The neutral S vacancy (next to 3 Mo) in WMoSeSTe2 in P3m1 (36-atom supercell) was studied in rev-vdW-DF2, where its computed HOMO-LUMO energy gap ΔEHL equals 0.000 eV.

The neutral Al vacancy in zincblende AlAs in F-43m (54-atom supercell) was studied in PBE0, where its computed HOMO-LUMO energy gap ΔEHL equals 1.528 eV and its maximum site-projected spin moment equals 0.303 Bohr magnetons.

Within PBE+D3, a Cd atom occupying an In lattice site (site 5 of 6) in In6Te3Se2S in P3m1 (x_Cd = 16.7%) is found to have a computed HOMO-LUMO energy gap ΔEHL of 0.000 eV.

The neutral Ga vacancy (next to 1 As, 1 P and 2 Sb) in Ga7P4As2Sb in P1 (28-atom supercell) was studied in PBEsol+D3(BJ), where its computed HOMO-LUMO energy gap ΔEHL equals 0.000 eV.

Within HSE06@PBE, a N atom occupying an O lattice site (site 3 of 3) in Ta2O5 in Cmmm (x_N = 10%) is found to have a computed HOMO-LUMO energy gap ΔEHL of 2.377 eV, a net μ_spin per cell of 1 Bohr magnetons and a maximum site-projected spin moment of 0.240 Bohr magnetons.

An O atom occupying a N lattice site (next to 4 Ge) in ordered Ge2.5Si0.5N4 in R-3m (1 out of 16) was studied in GGA-PBE, where its computed HOMO-LUMO energy gap ΔEHL equals 0.000 eV.

Within DFT-LDA, SnGe3Si8 in P1 is found to have a computed HOMO-LUMO energy gap ΔEHL of 0.078 eV.

MnSe in P-3m1 was studied in GGA-PBE, where its computed HOMO-LUMO energy gap ΔEHL equals 0.000 eV.